First-principles data

DFT (PBE) predicts that ZrTiN2 (space group P4/mmm) (at 3 GPa) (remark: without LO-TO splitting) has a highest optical phonon frequency at Γ of 561 cm⁻¹. PET-OMat-S (machine-learned potential) predicts that Ag3Cu2NiSn2 (space group Amm2) (-0.75% (010) biaxial strain) has an energy difference ΔE with respect to the unstrained lattice of 0.691 meV atom⁻¹ and an average in-plane stress (σxx + σyy)/2 (tensile > 0) of -0.898 GPa.